{"formula": "cubic AlV4W", "sg": "F-43m", "xc": "HSE06 hybrid DFT", "density of states within about 0.4 eV of the Fermi level [states/eV per atom]": 0.965}
{"formula": "orthorhombic RhTa", "sg": "Pmma", "xc": "AM05", "density of states within about 0.4 eV of the Fermi level [states/eV per atom]": 0.912}
{"formula": "rhombohedral cadmium germanium phosphide (CdGeP2)", "sg": "R3m", "xc": "GGA-PBEsol", "density of states within about 0.4 eV of the Fermi level [states/eV per atom]": 0.268}
{"formula": "tetragonal Ta4Zr2TiHfGe4", "sg": "P4mm", "case": "superlattice with a 1 + 1 repeat", "xc": "vdW-DF2", "density of states within about 0.4 eV of the Fermi level [states/eV per atom]": 0.549}
{"formula": "A15 V3Pt", "sg": "Pm-3n", "xc": "GAM", "density of states within about 0.4 eV of the Fermi level [states/eV per atom]": 1.327}
{"formula": "cubic Cu3Hf", "sg": "Pm-3m", "xc": "GGA-PBEsol", "remark": "doubtful", "density of states within about 0.4 eV of the Fermi level [states/eV per atom]": 0.974}
{"formula": "TaFe2Pt", "sg": "P4/mmm", "xc": "MGGAC", "density of states within about 0.4 eV of the Fermi level [states/eV per atom]": 0.540, "spin polarisation near the Fermi level [%]": -65.78, "largest spin moment on one atom [μB]": 2.049}
{"formula": "tetragonal SnIn2AgSr", "sg": "I4mm", "xc": "TASK", "density of states within about 0.4 eV of the Fermi level [states/eV per atom]": 0.190}
{"formula": "orthorhombic NiCuCo2Mo4", "sg": "Pmm2", "case": "superlattice with a 1 + 1 repeat", "xc": "AM05", "density of states within about 0.4 eV of the Fermi level [states/eV per atom]": 0.852}
{"formula": "orthorhombic WAs", "sg": "Pnma", "xc": "HSE06 hybrid DFT", "density of states within about 0.4 eV of the Fermi level [states/eV per atom]": 0.344}
{"formula": "tetragonal InPtBaGe2", "sg": "I4mm", "xc": "rMGGAC", "density of states within about 0.4 eV of the Fermi level [states/eV per atom]": 0.328}
{"formula": "orthorhombic NiCrW", "sg": "Imma", "xc": "r2SCAN meta-GGA", "density of states within about 0.4 eV of the Fermi level [states/eV per atom]": 1.063}
{"formula": "orthorhombic Ir2Ti2ZrHf", "sg": "Pmma", "case": "superlattice with a 2 + 2 repeat", "xc": "GAM", "density of states within about 0.4 eV of the Fermi level [states/eV per atom]": 0.791}
{"formula": "orthorhombic Pd2V", "sg": "Immm", "xc": "vdW-DF3-opt2", "density of states within about 0.4 eV of the Fermi level [states/eV per atom]": 0.854}
{"formula": "hexagonal GaAlNp", "sg": "P6/mmm", "case": "superlattice with a 2 + 2 repeat", "xc": "DFT-LDA", "density of states within about 0.4 eV of the Fermi level [states/eV per atom]": 1.776, "spin polarisation near the Fermi level [%]": 28.37, "largest spin moment on one atom [μB]": 3.446}
{"formula": "tetragonal LaCaTeSe", "sg": "P4mm", "case": "superlattice with a 2 + 2 repeat", "xc": "HSE12", "density of states within about 0.4 eV of the Fermi level [states/eV per atom]": 0.281}
{"formula": "Ni2Sn3", "sg": "P-3m1", "xc": "SG4", "remark": "doubtful: it relaxed to a cell whose proportions differ from the given one's by over 8%", "density of states within about 0.4 eV of the Fermi level [states/eV per atom]": 0.550}
{"formula": "tetragonal Ag2RhRuW4", "sg": "P4/mmm", "case": "superlattice with a 1 + 1 repeat", "xc": "HSEsol", "density of states within about 0.4 eV of the Fermi level [states/eV per atom]": 0.526}
{"formula": "V5Pd", "sg": "P4/mmm", "xc": "SCAN", "density of states within about 0.4 eV of the Fermi level [states/eV per atom]": 1.133}
{"formula": "Ca2Co2SnSi", "sg": "P4mm", "case": "1 + 1 superlattice", "xc": "GGA-PBEsol", "density of states within about 0.4 eV of the Fermi level [states/eV per atom]": 0.788}
{"formula": "NbSeS", "sg": "P3m1", "case": "3 + 3 superlattice", "xc": "GFN1-xTB (tight binding)", "density of states within about 0.4 eV of the Fermi level [states/eV per atom]": 0.997}
{"formula": "cubic Cr4VNb", "sg": "F-43m", "case": "superlattice with a 1 + 1 repeat", "xc": "HSE06 hybrid DFT", "density of states within about 0.4 eV of the Fermi level [states/eV per atom]": 0.717}
{"formula": "tetragonal RuCoFe4Cr2", "sg": "P-4m2", "case": "superlattice with a 1 + 1 repeat", "xc": "r2SCAN meta-GGA", "remark": "doubtful", "density of states within about 0.4 eV of the Fermi level [states/eV per atom]": 0.860, "spin polarisation near the Fermi level [%]": -38.54, "largest spin moment on one atom [μB]": 2.524}
{"formula": "rock-salt manganese selenide", "xc": "rSCAN", "remark": "not the ground state", "density of states within about 0.4 eV of the Fermi level [states/eV per atom]": 0.147, "spin polarisation near the Fermi level [%]": 49.49, "largest spin moment on one atom [μB]": 4.500}
{"formula": "A15 Mo3Ge", "sg": "Pm-3n", "xc": "r2SCAN meta-GGA", "density of states within about 0.4 eV of the Fermi level [states/eV per atom]": 0.479}
{"formula": "cubic Cr2W", "sg": "Fd-3m", "xc": "DFT-LDA", "density of states within about 0.4 eV of the Fermi level [states/eV per atom]": 1.334}
{"formula": "HfTiI5Br", "sg": "Amm2", "case": "2 + 2 superlattice", "xc": "rev-vdW-DF2", "density of states within about 0.4 eV of the Fermi level [states/eV per atom]": 0.532}
{"formula": "orthorhombic CrMnWReTa4", "sg": "Pmm2", "case": "superlattice with a 3 + 3 repeat", "xc": "GGA-PBEsol", "density of states within about 0.4 eV of the Fermi level [states/eV per atom]": 0.589}
{"formula": "trigonal Hf2C", "sg": "P-3m1", "xc": "GGA-PBEsol", "density of states within about 0.4 eV of the Fermi level [states/eV per atom]": 0.718}
{"formula": "monoclinic YGe2", "sg": "C2/m", "xc": "vdW-DF-cx", "density of states within about 0.4 eV of the Fermi level [states/eV per atom]": 0.446}
{"formula": "tetragonal Ni2Rh4Sc2BC", "sg": "P4/mmm", "case": "superlattice with a 2 + 2 repeat", "xc": "r2SCAN meta-GGA", "density of states within about 0.4 eV of the Fermi level [states/eV per atom]": 0.420}
{"formula": "La4GePTe2", "sg": "Cmmm", "xc": "rVV10", "density of states within about 0.4 eV of the Fermi level [states/eV per atom]": 0.396}